DFT results

crystal, symmetry, system, functional, remark, result
rutile TiO2 with 1 Mg for Ti and 1 O vacancy in 8 formula units, -, "lowest arrangement found, (001) film at 0% biaxial strain, space group Cm, the ideal rutile cell's axes a ≤ b, single domain at 0 K and fixed strain", r2SCAN+rVV10 with its own Born charges and ε∞, this method missed its lab check; undoped rutile TiO2 comes out much too soft, static relative permittivity along the a axis 66.2; static dielectric constant along b 66.2; εc(0) 93.1
Mo₃B₂, #127, -, rev-vdW-DF2, -, cell volume per atom 11.4 A^3/atom